Simulation summary

Crystal	Space group	experiment	Theory	Remark	Heat of formation [eV per atom]
Li3SrGaTe4	P-43m	-	PBEsol	-	-0.70
YScGaN₃	#156	-	MACE-MPA-0 (machine-learned potential)	-	-1.18
Pb₂AuTaO₆	#225	-	SevenNet-l3i5 (machine-learned potential)	-	-1.27
Ta₂Mo₂SeTe₇	#6	-	optB88-vdW	doubtful: it includes the strain energy of another functional's geometry	-0.28
Ba₂Gd₃Al₉	#160	-	PBE+U	-	-0.37
Ti₂AgAl₅	#3	-	PBEsol	-	-0.16
IrAl3	Pmm2	-	PBEsol	-	-0.44
WMoO6	P21/m	-	r²SCAN	doubtful: it includes the strain energy of another functional's geometry	-2.19
In₄C₃N	#221	-	PBEsol	-	1.13
Sc₂ZnO₄	#160	-	TPSS	doubtful: it includes the strain energy of another functional's geometry	-2.89
ReSTe	#187	-	LDA	doubtful: it includes the strain energy of another functional's geometry	-0.06
Pb3Si3CGe5	P3m1	-	optB88-vdW	-	0.42
ReTe2	P63/mmc	-	PET-OMat-S (machine-learned potential)	doubtful: it includes the strain energy of another functional's geometry	0.17
SnPI	Cm	-	r²SCAN	-	-0.08
ZrNb₅CN₅	#156	-	LDA	doubtful: it includes the strain energy of another functional's geometry	-1.44
ordered Cd₀.₅Zn₀.₅O	#8	-	PBE	doubtful: it includes the strain energy of another functional's geometry	-1.23
SiZr₃O₈	#25	-	PBEsol	doubtful: it includes the strain energy of another functional's geometry	-3.14
Au3In	Pmmn	-	PBE+D3	doubtful: it includes the strain energy of another functional's geometry	-0.13
ordered Cs₀.₅K₀.₅Au	#123	-	r²SCAN	doubtful: it includes the strain energy of another functional's geometry	-0.34
YSc₃AlN₅	#8	-	PET-OMAD-S (machine-learned potential)	-	-1.79
Mg₄OSe₃	#160	-	PBEsol	-	-1.38
BiSe	P63mc	BiSe (P-3m1): formation enthalpy -44 kJ/mol (298.15 K, solution calorimetry)	PBE+D3(BJ)	-	-0.01
Hf3ZrO8	Amm2	-	r²SCAN	-	-3.85
ZrTi2N3	I4/mmm	-	optB86b-vdW	-	-1.91
GeSiCSn	#156	-	LDA	-	0.44
Ni5Hg4Ga	P4/m	-	PET-OMat-S (machine-learned potential)	-	0.10
ScSbSe₃	#160	-	PBEsol	-	-0.51
CaSrHf₂O₆	#38	-	PBEsol	-	-3.43
Ge₇Sn₅	#146	-	LDA	doubtful: it includes the strain energy of another functional's geometry	0.05
hexagonal GeSb₄Te₇	#164	formation enthalpy -135.32 kJ/mol (layered tetradymite-like, 298 K, silver-saturated, extrapolated from 455-505 K, EMF of galvanic cells)	rev-vdW-DF2	-	-0.13
Pt₃SSe₅	#156	-	r2SCAN+rVV10	doubtful: it includes the strain energy of another functional's geometry	-0.44
ZnCdB₄H₁₆	#35	-	PET-OMat-S (machine-learned potential)	-	-0.03